Simulation summary

At the r2SCAN+D3(BJ) level, Cl substituting for Se (site 4 of 6) in HfZr3Se6Te2 (Cm) (1 in 24) shows a lattice constant a of 26.46 Å, a lattice constant b of 3.820 Å, a lattice constant c of 6.612 Å, a mean distance from the doped site to its 3 nearest neighbours of 2.716 Å and a change in volume per atom of -0.345 %.
At the sX-LDA level, the (100) surface of HfPd2Si2 (I4/mmm) (7.8 Å film) shows a calculated band gap of 0.0 eV.
At the r²SCAN level, In5Ga2P7 (P1) shows a lattice constant a of 4.076 Å, a lattice constant b of 7.055 Å and a lattice constant c of 12.29 Å.
According to PBEsol, Ru2Cu6Ni (Immm) has a density of states within about 0.4 eV of the Fermi level of 0.986 states/eV per atom and an energy of mixing from NiCu8 and NiRu8 in the I4/mmm structure of 214.2 meV/atom.
At the HSE03 level, a sheet of SiAsS (P-1) (2 layers thick) shows an ionization potential of 5.8 eV.
According to r²SCAN, the Co8Ir (001) surface (I4/mmm) (7.0 Å thin film) has a surface energy of 2.5 J/m².
According to HSE06, the TlNaO2 (101) surface (I41/amd) (8.5 Å thin film) has a calculated band gap of 2.3 eV.
At the r²SCAN level, V_{N}^{×} (next to 2 Hf and 4 Zr) in ZrHfCN (P4mm) (48 atoms/cell) shows a mean outward shift of the defect site's first shell of neighbours of 0.072 Å and a largest shift of a host atom of 0.077 Å.
At the rev-vdW-DF2 level, WSnS4 (C2/m) shows an energy of formation of -0.4 eV per atom.
According to PBEsol, Co substituting for Al (site 2 of 2) in D022 NbAl3 (I4/mmm) (1 in 27) has a density of states within about 0.4 eV of the Fermi level of 0.372 states/eV per atom, a spin polarisation near the Fermi level of -13.59 % and a largest spin moment on one atom of 0.816 μB.
According to LDA, InZn3Co8Mn4 (Pm-3m) has a magnetocrystalline anisotropy (positive for an easy axis) of 0.000 meV/atom, a magnetocrystalline anisotropy per volume (positive for an easy axis) of 0.000 MJ/m³, an orbital moment of the most magnetic element of 0.019 μB, an energy of mixing from MnCo2Zn and MnCo2In in the Fm-3m structure of 13.34 meV/atom and a Poisson's ratio (Hill average) of 0.346.
At the AM05 level, a neutral Ti vacancy (site 5 of 5) in WTi5C4Si2 (P3m1) (48-atom cell) shows a density of states within about 0.4 eV of the Fermi level of 0.329 states/eV per atom.